When trigonal Co1 Cu1 Ge2 Mn1 [P3m1] is calculated with r²SCAN, the maximum magnetic moment on an individual atom is 3.54 μB, the μ0M is 0.00 T, the spin polarization ratio at the Fermi energy (absolute value) is 0.00 % and the energy gain of the FM state over the most stable alternative spin configuration is -35 meV per magnetic atom.

We ran r²SCAN on orthorhombic Cl5 Cs2 Ir1 O1 [Cmcm] and found that its maximum magnetic moment on an individual atom is 0.79 μB, its μ0M is 0.00 T and its energy gain of the FM state over the most stable alternative spin configuration is -3 meV per magnetic atom.

We ran r²SCAN on cubic Al16 Ru7 Zr6 [Fm-3m] and found that its maximum magnetic moment on an individual atom is 0.20 μB, its μ0M is 0.00 T, its spin polarization ratio at the Fermi energy (absolute value) is 0.00 % and its energy gain of the FM state over the most stable alternative spin configuration is -5 meV per magnetic atom.

When half-Heusler TiFeSb is calculated with r²SCAN+rVV10, the maximum magnetic moment on an individual atom is 1.99 μB, the μ0M is 0.22 T and the spin polarization ratio at the Fermi energy (absolute value) is 84 %.